Calculated properties

With ωB97M-V//ωB97X-D3(BJ), we obtain for the gas-phase dissociation Ga(NEt2)3⁻ → Ga(NEt2)2 + NEt2⁻ (remark: not checked against measurements) a dissociation energy (T = 0 K) of 2.52 eV. With ωB97M-V//ωB97X-D3(BJ), we obtain for the gas-phase dissociation C6F14⁻ (much stretched) → n-C3F7⁻ + n-C3F7 (parent molecule: perfluorohexane) (remark: not checked against measurements) a dissociation energy (T = 0 K) of 1.72 eV. Calculations on the gas-phase dissociation PCl2(OSiMe3)⁻ → PCl2 + OSiMe3⁻ with ωB97M-V//ωB97X-D3(BJ) (remark: not checked against measurements) yield a dissociation energy (T = 0 K) of 2.45 eV. Calculations on formation of the Cl⁺ fragment ion from gaseous BCl$_{2}$⁺ by neutral loss of BCl with ωB97M-V//ωB97X-D3(BJ) (remark: not checked against measurements) yield a dissociation energy (T = 0 K) of 9.16 eV. Calculations on the gas-phase dissociation Se(NH2)(NEtMe)⁻ (in loosely held pieces) → Se(NH2) + NEtMe⁻ with ωB97M-V//ωB97X-D3(BJ) (remark: not checked against measurements; the ion is at best metastable) yield a dissociation energy (T = 0 K) of 1.22 eV. Calculations on the gas-phase dissociation TaCl4(NHMe)⁺ → TaCl4⁺ + NHMe with ωB97M-V//ωB97X-D3(BJ) (remark: not checked against measurements) yield a dissociation energy (T = 0 K) of 1.73 eV. Calculations on the gas-phase dissociation SbHF⁻ → SbF + H⁻ with ωB97M-V//ωB97X-D3(BJ) (remark: not checked against measurements) yield a dissociation energy (T = 0 K) of 3.19 eV. With ωB97M-V//ωB97X-D3(BJ), we obtain for the gas-phase Cl-loss channel [HfCl$_{2}$Br]⁺ → [HfClBr]⁺ + Cl (remark: not checked against measurements) a dissociation energy (T = 0 K) of 4.94 eV.